## NbSiC2 [Cm]
MACE-MPA-0 (machine-learned potential) results
E_form: 0.05 eV atom⁻¹

## HfZrTiN₃ [P3m1, No. 156]
DFT-r2SCAN results
D(E) averaged from about 0.2 eV below to about 0.2 eV above E_F: 0.343 states/eV per atom

## chromium gallium carbide MAX phase (112̄0) surface, slab thickness = 7.1 Å
DFT-PBEsol results
remark: doubtful
mean nearest-neighbor separation: 2.055 Å
extent of the slab's atomic coordinates along the surface normal: 5.848 Å
minimum nearest-neighbour distance: 1.856 Å

## monoclinic GaAlO₃ [C2/m, No. 12]
SevenNet-l3i5 (machine-learned potential) results
average volume per atom: 10.2 Å³ per atom

## Ga₃AsSb₂ (010) surface [Imm2, No. 44], slab thickness = 12.7 Å
DFT-PBEsol results
surface energy: 0.56 J m⁻²

## NbSn₂S₄Se₂ [Cm, No. 8]
DFT-r2SCAN results
remark: doubtful: it includes the strain energy of another functional's geometry
E_form: -0.62 eV atom⁻¹

## Hf₂TiS₆ [C2/m, No. 12]
PBE+D3(BJ) results
E_form: -1.59 eV atom⁻¹

## TaNbAsP [Cm, No. 8], Zr incorporated on the Nb sublattice (ZrNb) (next to 2 As and 4 P), -0.75% biaxial strain in the (010) plane (indexed on the ordered cell), 16.7% Zr doping
DFT-PBE results
a: 11.99 Å
unit-cell edge length b: 3.477 Å
cell length c: 6.714 Å
avg. dopant–NN distance (6 neighbors): 2.633 Å
lattice volume change on a per-atom basis: 0.817 %